Computed values

Within rev-vdW-DF2, a (100)-oriented surface of CuGe$_2$P$_3$ (No. 44) (film 7.6 angstroms in thickness) is found to have a work function Φ of 5.18 eV.

A (111)-oriented surface of Ni$_2$As (No. 225) (film 9.3 angstroms in thickness) was studied in hybrid DFT (HSE06), where its work function Φ equals 4.88 eV.